crystal	symmetry	case	theory	remark	result
cubic nickel monoaluminide	Pm-3m	substitutional Ta on the Ni site	DFT-PBEsol	not checked against measurements	relative formation energy of Ta (most stable site = 0) under extreme Ni-rich conditions, at which a native defect forms at no energy cost 2.62 eV; relative formation energy of Ta (most stable site = 0) under extreme Al-rich conditions, at which a native defect forms at no energy cost 0.63 eV; formation energy relative to the most stable Ta site, at the midpoint of the chemical potential range 1.63 eV
cubic scandium trialuminide	Pm-3m	substitutional Ta on the Sc site	DFT-PBEsol	not checked against measurements	relative formation energy of Ta (most stable site = 0) under extreme Al-rich conditions, at which a native defect forms at no energy cost 0.00 eV; relative formation energy of Ta (most stable site = 0) under extreme Sc-rich conditions, at which a native defect forms at no energy cost 0.73 eV; formation energy relative to the most stable Ta site, at the midpoint of the chemical potential range 0.00 eV
cubic cobalt disilicide	Fm-3m	off-center Ta_Co	DFT-r2SCAN	not checked against measurements	relative formation energy of Ta (most stable site = 0) under extreme Co-rich conditions, at which a native defect forms at no energy cost 2.05 eV; relative formation energy of Ta (most stable site = 0) under extreme Si-rich conditions, at which a native defect forms at no energy cost 1.11 eV; formation energy relative to the most stable Ta site, at the midpoint of the chemical potential range 1.58 eV